r2SCAN+U gives Ba2CoTcO6 (Fm-3m, #225) a density ρ of 6.67 g/cc.

r2SCAN meta-GGA predicts that La2Ni2I (C2/m, #12) has a density ρ of 6.55 g/cc, an energy above the lowest-energy combination of other phases of 77 meV per atom, a cohesion energy of 4.38 eV per atom and a DOS at E_F of 0.68 per eV per atom.

r2SCAN+U+rVV10 gives Mn4F11 (P1) a density ρ of 3.60 g/cc and an energy above the lowest-energy combination of other phases of 69 meV per atom.

r2SCAN meta-GGA predicts that MnP-type FeS (Pnma) has a density ρ of 4.97 g/cc, a cohesion energy of 4.29 eV per atom and a DOS at E_F of 0.17 per eV per atom. In the lab, FeS (phase not stated) shows a cohesive energy of 792 kJ/mol, or 4.1 eV per atom (heats of formation). In the lab, FeS (troilite, P-62c) shows a density of 4.7 g/cm³.

r2SCAN+U gives CoSnBr5F (P2_1, #4) a density ρ of 4.19 g/cc and an energy above the lowest-energy combination of other phases of 30 meV per atom.

r2SCAN+rVV10 gives BaGa2Se4 (Cccm) a density ρ of 4.91 g/cc, an energy above the lowest-energy combination of other phases of -39 meV per atom and a cohesion energy of 4.00 eV per atom. Experiment gives BaGa2Se4 (Cccm) a density of 4.78 g/cm³ (SrAl2Se4 type, directly measured density).

r2SCAN meta-GGA predicts that Y5Pt2Bi (I4/mcm, #140) has a density ρ of 8.26 g/cc, an energy above the lowest-energy combination of other phases of 5 meV per atom, a cohesion energy of 5.31 eV per atom and a DOS at E_F of 0.80 per eV per atom.

r2SCAN meta-GGA gives NiMnO(PO4) (C2/c) a density ρ of 4.36 g/cc, an energy above the lowest-energy combination of other phases of -9 meV per atom and a cohesion energy of 5.23 eV per atom.

GGA-PBE gives ErAl3O6 (C2/c, #15) a density ρ of 5.27 g/cc and an energy above the lowest-energy combination of other phases of 36 meV per atom.

r2SCAN meta-GGA predicts that Cs2CdPdCl6 (Fm-3m, #225) has a density ρ of 4.20 g/cc, an energy above the lowest-energy combination of other phases of 32 meV per atom and a cohesion energy of 2.98 eV per atom.

r2SCAN meta-GGA predicts that Li2SiN2 (P4_2/nmc, #137) has a density ρ of 2.78 g/cc, an energy above the lowest-energy combination of other phases of 224 meV per atom and a cohesion energy of 4.37 eV per atom.

r2SCAN meta-GGA predicts that EuPt2Si2 (P4/nmm, #129) has a density ρ of 11.16 g/cc, an energy above the lowest-energy combination of other phases of -78 meV per atom, a cohesion energy of 5.65 eV per atom and a DOS at E_F of 0.66 per eV per atom.

r2SCAN meta-GGA predicts that LiNdS2 (Pm, #6) has a density ρ of 3.92 g/cc and an energy above the lowest-energy combination of other phases of 74 meV per atom.

r2SCAN meta-GGA predicts that Mg4Ag5Cd (P4/mmm, #123) has a density ρ of 6.86 g/cc, an energy above the lowest-energy combination of other phases of 3 meV per atom, a cohesion energy of 2.41 eV per atom and a DOS at E_F of 0.27 per eV per atom.

r2SCAN+U gives FeO (I-4m2, #119) a density ρ of 4.83 g/cc. In experiments on FeO (wüstite, NaCl type, Fm-3m), the density is 5.7 g/cm³ (iron-deficient Fe1-xO).

GGA-PBE gives LaMgAs (P6_3/mmc, #194) a density ρ of 5.29 g/cc, an energy above the lowest-energy combination of other phases of 275 meV per atom, a cohesion energy of 3.67 eV per atom and a DOS at E_F of 0.45 per eV per atom.

r2SCAN+D4 predicts that NbTeI3 (P2/c) has a density ρ of 5.45 g/cc and an energy above the lowest-energy combination of other phases of -19 meV per atom.

r2SCAN+rVV10 gives FeOBr (Pca2_1, #29) a density ρ of 3.90 g/cc, an energy above the lowest-energy combination of other phases of 63 meV per atom and a cohesion energy of 4.29 eV per atom.

r2SCAN+rVV10 predicts that Mg2ZrI6 (P2_1/m, #11) has a density ρ of 4.95 g/cc, an energy above the lowest-energy combination of other phases of 17 meV per atom and a cohesion energy of 3.18 eV per atom.

r2SCAN meta-GGA predicts that Cu2MgTe2 (P-3m1, #164) has a density ρ of 6.19 g/cc, an energy above the lowest-energy combination of other phases of 104 meV per atom and a cohesion energy of 3.16 eV per atom.

r2SCAN meta-GGA gives ScNiP (F-43m, #216) a density ρ of 4.96 g/cc, an energy above the lowest-energy combination of other phases of 137 meV per atom and a cohesion energy of 5.17 eV per atom.

r2SCAN+rVV10 predicts that V2MoO6F4 (P2_1, #4) has a density ρ of 3.78 g/cc and a cohesion energy of 5.35 eV per atom.

r2SCAN meta-GGA gives MgRhIr2 (Imm2, #44) a density ρ of 14.87 g/cc, an energy above the lowest-energy combination of other phases of -10 meV per atom, a cohesion energy of 5.64 eV per atom and a DOS at E_F of 0.47 per eV per atom.

r2SCAN meta-GGA gives BaCaAuCl2F3 (Cmme) a density ρ of 5.04 g/cc, an energy above the lowest-energy combination of other phases of 62 meV per atom and a cohesion energy of 4.57 eV per atom.